{"compound": "ordered CsPt2Ge1.5Si0.5(001) surface", "space_group": "Amm2", "method": "RPBE", "remark": "on the second side of (001), O next to Cs and Ge, H to Pt", "energy of H2O's fragments side by side in RPBE [eV]": 0.86}